1. SnCd3Se3Te [Amm2, No. 38]: DFT-HSE06 (remark: doubtful: it includes the strain energy of another functional's geometry) formation energy per atom -0.5 eV atom⁻¹
2. InPd4Ni [Cmmm, No. 65]: DFT-r2SCAN formation energy per atom -0.3 eV atom⁻¹
3. Hg3ZnSTe3 [Pmm2, No. 25]: WC (remark: doubtful: it includes the strain energy of another functional's geometry) formation energy per atom -0.2 eV atom⁻¹
4. CrNa3O8 [I-42m, No. 121]: DFT-PBEsol formation energy per atom -1.2 eV atom⁻¹
5. InCu2 [C2/m, No. 12]: DFT-r2SCAN formation energy per atom 0.0 eV atom⁻¹; vs experimental value: InCu2 (η, P63/mmc): formation enthalpy = -24 kJ/mol
6. HgSnSe2 [I-42d, No. 122]: DFT-PBEsol formation energy per atom -0.1 eV atom⁻¹
7. Mo6W [C2/m, No. 12]: PET-OMat-S (machine-learned potential) formation energy per atom 0.0 eV atom⁻¹
8. ZrPb5BaO8 [Immm, No. 71]: DFT-PBEsol formation energy per atom -1.7 eV atom⁻¹
9. Zn4CoMgO6 [P3, No. 143]: DFT-PBEsol formation energy per atom -1.5 eV atom⁻¹
10. Co6Zr5Sc [Immm, No. 71], FM ordering: DFT-PBEsol formation energy per atom -0.3 eV atom⁻¹
11. AlCo4Mn2Si [R-3m, No. 166]: DFT-r2SCAN formation energy per atom -0.5 eV atom⁻¹
12. PtNi3Cu3Al [R3m]: DFT-PBEsol formation energy per atom -0.2 eV atom⁻¹
13. LiK2Rb3As2 [R-3m, No. 166]: PET-OMat-S+D3(BJ) (machine-learned potential) formation energy per atom -0.4 eV atom⁻¹
14. In2GaAlSb4 [Amm2]: DFT-r2SCAN formation energy per atom -0.2 eV atom⁻¹
15. Sn3MgN4 [I4/mmm, No. 139]: MACE-MPA-0 (machine-learned potential) formation energy per atom 0.2 eV atom⁻¹
16. Al2In6O [Fm-3m, No. 225]: DFT-PBEsol formation energy per atom 0.0 eV atom⁻¹